[strained cells' levels (r2SCAN, without spin-orbit coupling)] Ca₃Mg₂Cu₂As₄ [P-3m1]: electrons' deformation potential = 2.5 eV
[strained cells' levels (r2SCAN, without spin-orbit coupling)] PbPtSe3 [R-3]: electrons' deformation potential = 0.9 eV
[strained cells' levels (r2SCAN, without spin-orbit coupling)] SnGe₂Te₃ [P3m1], temperature: 900, bands: hse06, carriers: electrons, doping: 19: electrons' deformation potential = 3.1 eV
[strained cells' levels (r2SCAN, without spin-orbit coupling)] PdBr₂ [R-3]: electrons' deformation potential = 0.4 eV
[strained cells' levels (r2SCAN, without spin-orbit coupling)] AgAuInAlTe₄ [I-4], temperature: 300, bands: hse06, carriers: electrons, doping: 19: electrons' deformation potential = 6.1 eV
[strained cells' levels (r2SCAN, without spin-orbit coupling)] Mg6NiO8 [Fm-3m]: electrons' deformation potential = 1.5 eV
[strained cells' levels (r2SCAN, without spin-orbit coupling)] Cu₂HgSiTe₄ [I-42m], temperature: 600, bands: hse06, carriers: electrons, doping: 19: electrons' deformation potential = 4.5 eV
[strained cells' levels (r2SCAN, without spin-orbit coupling)] BiCuS₂ [Pnma]: electrons' deformation potential = 1.9 eV